Simulation summary

NbAs (P-6m2), (20-21) slab by r2SCAN+rVV10 => surface energy per unit area 2.29 J m-2
V2HfScSi2 (P4mm), (001) slab by r2SCAN => surface energy per unit area 1.60 J m-2
AlBaGe (P-6m2), (0001) slab by r2SCAN+rVV10 => surface energy per unit area 0.93 J m-2
ThMg2N2 (P-3m1), (10-10) slab by r2SCAN => surface energy per unit area 0.92 J m-2
CaDy2ThS6 (P21/m), (101) surface by r2SCAN => surface energy per unit area 0.39 J m-2
hcp Tc, (0001) slab by PBE => surface energy per unit area 2.25 J m-2
Cs2Pt3Pb5 (P6/mmm), (0001) surface by r2SCAN => surface energy per unit area 0.03 J m-2
IrRhPaBa (P2_1/m), (001) slab by r2SCAN => surface energy per unit area 0.44 J m-2
BaLi2I4 (P4/nbm), (112) slab by r2SCAN+rVV10 => surface energy per unit area 0.25 J m-2
BaCuN (C2/c), (001) surface by r2SCAN+rVV10 => surface energy per unit area 0.88 J m-2
ZnPt2Ni (P4/mmm), (100) slab by PBE => surface energy per unit area 1.73 J m-2
Pt3Ba (R-3m), (0001) slab by r2SCAN => surface energy per unit area 0.96 J m-2
PtCa (Pm-3m), (111) slab by r2SCAN+rVV10 => surface energy per unit area 1.22 J m-2
Cu5Cs3O4 (C2/m), (001) slab by r2SCAN+rVV10 => surface energy per unit area 0.33 J m-2
AlPtBa (P2_13), (210) slab by r2SCAN => surface energy per unit area 0.79 J m-2
AcNiGe2 (Pmmn), (011) surface, no spin by r2SCAN => surface energy per unit area 1.04 J m-2